Calculated properties

compound & symmetry & system & functional & remark & result \\
\hline
magnesium telluride & R-3m & -3% uniaxial strain along [11-20] & rev-vdW-DF2 & - & strain energy per atom 3.287 meV per atom; σ_uniaxial (tensile > 0) -1.069 GPa \\
rutile SnO2 & P42/mnm & +1.5% biaxial strain in the (100) plane, other dimensions held & vdW-DF-C09 & - & strain energy per atom 7.093 meV per atom; average in-plane stress (σxx + σyy)/2 (tensile > 0) 5.716 GPa \\
lithium hydrogen selenide & Cc & -1.6% uniaxial strain along [001] & r2SCAN & - & strain energy per atom 0.375 meV per atom; σ_uniaxial (tensile > 0) -0.413 GPa \\
Ag2Ga2SeSTe2 & C2 & +1% biaxial strain in the (001) plane, other dimensions held & r2SCAN & - & strain energy per atom 1.854 meV per atom; average in-plane stress (σxx + σyy)/2 (tensile > 0) 1.095 GPa \\
zinc hexafluorostannate & R-3 & +3% biaxial strain in the (0001) plane & PET-OMat-S (machine-learned potential) & - & strain energy per atom 1.695 meV per atom; average in-plane stress (σxx + σyy)/2 (tensile > 0) 0.668 GPa \\
Ag8Al & I4/mmm & +1.5% biaxial strain in the (110) plane & SevenNet-l3i5 (machine-learned potential) & - & strain energy per atom 1.426 meV per atom; average in-plane stress (σxx + σyy)/2 (tensile > 0) 0.817 GPa \\
NiAs-type MgSe & P63/mmc & -1.5% biaxial strain in the (0001) plane & r²SCAN+D3(BJ) & - & strain energy per atom 4.849 meV per atom; average in-plane stress (σxx + σyy)/2 (tensile > 0) -2.610 GPa \\
Al3P2Sb & P3m1 & -0.8% uniaxial strain along [11-20] & r2SCAN & - & strain energy per atom 0.551 meV per atom; σ_uniaxial (tensile > 0) -0.943 GPa \\
t-selenium & - & +1.5% uniaxial strain along [1-100], other dimensions held & rVV10 & doubtful: it relaxed to a cell whose proportions differ from the given one's by over 8% & strain energy per atom 0.576 meV per atom; σ_uniaxial (tensile > 0) 0.447 GPa \\
Al4P2AsSb & Amm2 & -1.5% biaxial strain in the (001) plane & PET-OMat-S+D3(BJ) (machine-learned potential) & - & strain energy per atom 3.273 meV per atom; average in-plane stress (σxx + σyy)/2 (tensile > 0) -1.566 GPa \\
TiNbNi2Zn2 & P-3m1 & +2% uniaxial strain along [1-100] & PET-OMat-S (machine-learned potential) & - & strain energy per atom 3.227 meV per atom; σ_uniaxial (tensile > 0) 3.685 GPa \\
Ti4ZrN4 & I4/m & -1.5% biaxial strain in the (001) plane & MACE-MPA-0 (machine-learned potential) & - & strain energy per atom 8.056 meV per atom; average in-plane stress (σxx + σyy)/2 (tensile > 0) -7.945 GPa \\
delafossite LaCuO2 & R-3m & -1.2% biaxial strain in the (0001) plane & PBEsol & - & strain energy per atom 2.804 meV per atom; average in-plane stress (σxx + σyy)/2 (tensile > 0) -2.140 GPa \\
zircon-type hafnium silicate & - & +0.5% uniaxial strain along [001] & SCAN+rVV10 & - & strain energy per atom 0.292 meV per atom; σ_uniaxial (tensile > 0) 2.005 GPa \\
wurtzite beryllium oxide & P63mc & +3.6% uniaxial strain along [1-100] & Tersoff (force field) & - & strain energy per atom 12.71 meV per atom; σ_uniaxial (tensile > 0) 15.14 GPa \\
Ba2AuSb & Fm-3m & +1.5% biaxial strain in the (001) plane & LDA & - & strain energy per atom 3.348 meV per atom; average in-plane stress (σxx + σyy)/2 (tensile > 0) 1.169 GPa \\
silver gallium telluride & I-42d & +1.5% biaxial strain in the (110) plane & r2SCAN & - & strain energy per atom 3.332 meV per atom; average in-plane stress (σxx + σyy)/2 (tensile > 0) 1.148 GPa \\
K2NiF4-type dicalcium silicate & I4/mmm & +2% biaxial strain in the (100) plane, other dimensions held & PBEsol & - & strain energy per atom 9.939 meV per atom; average in-plane stress (σxx + σyy)/2 (tensile > 0) 7.152 GPa \\
Mg2PN3 & Cmc21 & -1% uniaxial strain along [001] & r2SCAN & - & strain energy per atom 0.523 meV per atom; σ_uniaxial (tensile > 0) -1.566 GPa \\
Ca4As2BrI & R-3m & +4.5% shear strain between [11-20] and [1-100] & r²SCAN+SOC & - & strain energy per atom 4.851 meV per atom; shearing stress 1.163 GPa \\
KSbS2 & C2/c & -0.75% uniaxial strain along [010] & PBEsol & - & strain energy per atom 0.066 meV per atom; σ_uniaxial (tensile > 0) -0.102 GPa \\
MgHg6Te7 & R3m & -1.6% uniaxial strain along [0001] & r2SCAN & - & strain energy per atom 1.458 meV per atom; σ_uniaxial (tensile > 0) -0.810 GPa \\
Cs2PdH4 & P42/mnm & +3.6% uniaxial strain along [001] & PBEsol & - & strain energy per atom 1.271 meV per atom; σ_uniaxial (tensile > 0) 0.491 GPa \\
orthorhombic lanthanum indate & Pnma & -2.25% uniaxial strain along [100], other dimensions held & r2SCAN & - & strain energy per atom 5.580 meV per atom; σ_uniaxial (tensile > 0) -5.725 GPa \\
In7As2Sb5 & R3m & +1.5% uniaxial strain along [11-20], other dimensions held & r2SCAN & - & strain energy per atom 1.810 meV per atom; σ_uniaxial (tensile > 0) 1.166 GPa \\
beta-indium monoselenide & - & +0.5% uniaxial strain along [11-20] & PET-OMAD-S+D3(BJ) (machine-learned potential) & - & strain energy per atom 0.086 meV per atom; σ_uniaxial (tensile > 0) 0.234 GPa \\
3R-molybdenum diselenide & - & +2.4% biaxial strain in the (0001) plane & CHGNet 0.3.0+D3(BJ) (machine-learned potential) & - & strain energy per atom 12.83 meV per atom; average in-plane stress (σxx + σyy)/2 (tensile > 0) 4.066 GPa \\
Bi4Sb2S3 & P-3m1 & +1.5% biaxial strain in the (0001) plane & LDA & - & strain energy per atom 3.411 meV per atom; average in-plane stress (σxx + σyy)/2 (tensile > 0) 1.417 GPa \\
cubic indium nitride & - & -2.4% uniaxial strain along [111] & PET-MAD-S 1.6+D3(BJ) (machine-learned potential) & - & strain energy per atom 5.923 meV per atom; σ_uniaxial (tensile > 0) -4.958 GPa \\
beta-magnesium silver antimonide & P4/nmm & +0.75% biaxial strain in the (100) plane & CHGNet 0.3.0 (machine-learned potential) & - & strain energy per atom 0.335 meV per atom; average in-plane stress (σxx + σyy)/2 (tensile > 0) 0.309 GPa \\
AgCNS & Pnnm & -0.75% biaxial strain in the (001) plane & r²SCAN+D3(BJ)+SOC & - & strain energy per atom 0.279 meV per atom; average in-plane stress (σxx + σyy)/2 (tensile > 0) -0.220 GPa \\
MgHgSn2As3P & P1 & +1.5% biaxial strain in the (001) plane & r2SCAN & - & strain energy per atom 2.661 meV per atom; average in-plane stress (σxx + σyy)/2 (tensile > 0) 1.023 GPa \\